{"formula": "Ni4In2N", "sg": "I4_1/amd", "case": "H_i center", "xc": "r2SCAN", "H–host binding energy for a single guest atom [eV]": -0.35, "volume occupied by a single inserted H atom [Å³]": 21.3, "change in total magnetic moment of the cell on adding one H atom [μ_B]": 0.00}
{"formula": "MoFeP", "sg": "P-62m", "xc": "r2SCAN", "E_form [eV per atom]": -0.4}
{"formula": "V6Ag3C4", "sg": "P-31m", "case": "(0001) surface", "xc": "r2SCAN", "WF [eV]": 4.1}
{"formula": "Pd3Hg", "sg": "I4/mmm", "xc": "r2SCAN", "incompressibility [GPa]": 156}
{"formula": "ordered W0.5Mo0.5O3", "sg": "Pmn2_1", "xc": "r2SCAN", "optical dielectric constant calculated with r2SCAN": 5.14}
{"formula": "(As4SeS2)(As4S3)", "sg": "P1", "xc": "an optimally tuned hybrid with spin-orbit coupling", "calculated band gap [eV]": 3.2}
{"formula": "Mg4NiMn2FeO8", "sg": "I4/mmm", "xc": "r2SCAN+U", "modulus of rigidity (G) [GPa]": 100, "modulus of elasticity [GPa]": 250}
{"formula": "Na2CrO4", "sg": "Fddd", "xc": "HSE06", "calculated band gap [eV]": 4.1}
{"formula": "HfGe7O16", "sg": "P2", "xc": "HSE06", "net spin moment [μB/atom]": 0.0}
{"formula": "PtGe2Si3As2", "sg": "P-1", "xc": "r2SCAN+rVV10", "modulus of rigidity (G) [GPa]": 73, "modulus of elasticity [GPa]": 178}
{"formula": "hexagonal VB2 (10-11) surface", "xc": "r2SCAN", "γ_surf [J m-2]": 2.1}
{"formula": "Ni6Ge6P", "sg": "Pmn21", "xc": "r2SCAN", "net spin moment [μB/atom]": 0.0}
{"formula": "Sn2O3", "sg": "R-3", "xc": "HSE06", "calculated band gap [eV]": 3.2}
{"formula": "V2Mn3As3", "sg": "P6_3/mcm", "xc": "r2SCAN+rVV10", "volume [Å3/atom]": 15}
{"formula": "BiBO3 (10-14) surface", "sg": "R-3c", "xc": "r2SCAN", "γ_surf [J m-2]": 0.2}
{"formula": "SnS2", "sg": "R-3m", "experiment": "SnS2 (P-3m1): formation enthalpy = -40 kcal/mol (298 K)", "xc": "HSE06+D3", "E_form [eV per atom]": -0.5}
{"formula": "CuSi2N3", "sg": "Cmc21", "xc": "r2SCAN+rVV10", "net spin moment [μB/atom]": 0.0}
{"formula": "RbY5Te14", "sg": "P2_1/m", "xc": "r2SCAN+rVV10", "E_form [eV per atom]": -1.2}
{"formula": "Ca27Mn4SnO32", "sg": "Cmmm", "xc": "r2SCAN+U", "crystallographic density Dx [g/cm^3]": 3.71, "energy relative to competing phases [meV per atom]": 44}
{"formula": "CuHf3S6", "sg": "P-31m", "xc": "r2SCAN", "volume [Å3/atom]": 20}
{"formula": "Ti15Ga5Sn4", "sg": "Ima2", "xc": "r2SCAN", "incompressibility [GPa]": 117}
{"formula": "Cs2Ga2O(BO3)2", "sg": "C222_1", "xc": "HSE06", "calculated band gap [eV]": 5.3}
{"formula": "NbPS", "sg": "Immm", "xc": "r2SCAN", "incompressibility [GPa]": 150}
{"formula": "α-Ce", "experiment": "Ce (γ, cubic): band gap = 0 eV (metallic, no gap)", "xc": "r2SCAN", "calculated band gap [eV]": 0.0}